First-principles data

Crystal & Space group & Case & Theory & Remark & Result \\
\hline
NH2/NH-terminated β-Si3N4(0001) with 6.0 NH2 nm⁻² and 6.0 NH nm⁻² & - & Xe atom (no bond to the surface) of reacted XeF2 (split into Xe (with no bond to the surface), F (with no bond to the surface) and F (on Si)), coverage 0.67 per nm² & PBEsol ΔSCF on r2SCAN+rVV10 geometries & its lab check passed, but had no case like this; other products may be lower & core-level Xe 3d5/2 binding energy (from the vacuum level of the adsorbate-free surface, calibrated to one measured line) 674.28 eV \\
hydroxylated MgO(111) (13.1 bridging OH/nm²) & - & C atom (in C2H5S, which has no bond to the surface; bonded to 3 H and C) of the adsorbed product of the step OH* + EtSH → SEt* + H2O, coverage 1.09 per nm² & r2SCAN on r2SCAN+rVV10 geometries & the product may have lower forms & Bader charge of C (ground state) 0.08 e; Bader charge of C (with the core hole, counting its charge) -1.07 e; adsorbate's gain of Bader electrons with the core hole (which overstates the charge transfer) 0.11 \\
the gas-phase reaction Ge(OMe)4 + H2S → Ge(OMe)3(SH) + MeOH & - & - & PBE0-D3(BJ) & not checked against measurements & reaction enthalpy at 298 K -14.7 kJ/mol; reaction entropy at 298 K and 1 bar 24 J/(mol K) \\
Nb(110) with its terrace covered by 7.3 F per nm² & - & etch step *NbF3 + *F → NbF4(g) (the Nb is an adatom, and takes F from the terrace), 1.23 nm² cell & r2SCAN+rVV10 & the saddle may be that of another motion & zero-point correction to the activation barrier -0.03 eV \\
quartz (SiO2) & P3_221, #154 & substitutional Sb impurity at the Si site (Sb_Si) & r2SCAN with HSE06 band edges & this method missed its lab check on levels & zero phonon line (hole capture at charge -1) 4.05 eV; relaxation energy (hole capture at charge -1) 1.45 eV; mean phonon energy (hole capture at charge -1) 74 meV; emission width at 300 K (hole capture at charge -1) 0.82 eV \\
the reaction CCO* → C2* + O* on Mo(110) & - & - & harmonic transition-state theory on RPBE//rev-vdW-DF2 & - & log10 of the forward rate constant in s⁻¹ (200 °C) 5.4; log10 of the forward rate constant in s⁻¹ (300 °C) 6.7; log10 of the forward rate constant in s⁻¹ (400 °C) 7.6; log10 of the backward rate constant in s⁻¹ (300 °C, per site at unit coverages) -10.2 \\
c-BN & - & substitutional W impurity at the B site (W_B), with the pure elements as reservoirs & r2SCAN with HSE06 band edges & not converged with the cell's size; not checked against measurements & formation energy with Fermi level in mid gap 11.59 eV; most stable charge with Fermi level in mid gap 1 e \\
the gas-phase dissociative electron attachment e⁻ + ClO2F → ClOF + O⁻ & - & - & CCSD(T)//ωB97X-D3(BJ) & not checked against measurements & thermochemical threshold energy at 0 K 1.60 eV \\